DFT-r2SCAN gives N on a lattice site neighboring As on a lattice site in diamond cubic silicon (charge 0, C3v symmetry, atom: the defect's N, with 3 Si as neighbours) a highest single-atom vibrational wavenumber with all other atoms frozen of 623 cm⁻¹, a single-atom vibrational frequency along the axis of intermediate stiffness with all other atoms frozen of 615 cm⁻¹ and a single-atom vibrational frequency in the softest direction with all other atoms frozen of 340 cm⁻¹.

DFT-r2SCAN predicts that Mg on Si's site in beta-Si3N4 (P63/m) (charge -1, Cs symmetry, atom: the defect's Mg, with 4 N as neighbours) has a highest single-atom vibrational wavenumber with all other atoms frozen of 507 cm⁻¹, a single-atom vibrational frequency along the axis of intermediate stiffness with all other atoms frozen of 463 cm⁻¹ and a single-atom vibrational frequency in the softest direction with all other atoms frozen of 384 cm⁻¹.

DFT-r2SCAN predicts that a Ga-on-Si substitution neighboring a C-on-Si substitution in α-quartz silicon dioxide (P3221) (charge 0, C1 symmetry, atom: the defect's C, with 3 O as neighbours) has a highest single-atom vibrational wavenumber with all other atoms frozen of 1388 cm⁻¹, a single-atom vibrational frequency along the axis of intermediate stiffness with all other atoms frozen of 1185 cm⁻¹ and a single-atom vibrational frequency in the softest direction with all other atoms frozen of 672 cm⁻¹.

DFT-r2SCAN predicts that the H interstitial neighboring a C-on-Al substitution in α-aluminium oxide (R-3c) (charge +2, C1 symmetry, atom: the defect's C, with 3 O as neighbours) (remark: may depend on the cell's size and k-points) has a highest single-atom vibrational wavenumber with all other atoms frozen of 1290 cm⁻¹, a single-atom vibrational frequency along the axis of intermediate stiffness with all other atoms frozen of 1287 cm⁻¹ and a single-atom vibrational frequency in the softest direction with all other atoms frozen of 728 cm⁻¹.